monoclinic InGa₅AsSb₅ [No. 8]; PBE; energy of mixing from Ga6AsSb5 and In6AsSb5 in the Cm structure 8.241 meV/atom
trigonal CaCd₂As₂ (11-20) surface [No. 164], 8.9 Å thick film; PBE; ionization potential 4.3 eV
delafossite AgInO₂ (10-10) surface, 3.9 Å thick film; PBE; surface energy 1.2 J/m2
SnSi5 [P3m1]; PBEsol; lattice constant a 3.971 Å; lattice constant c 9.745 Å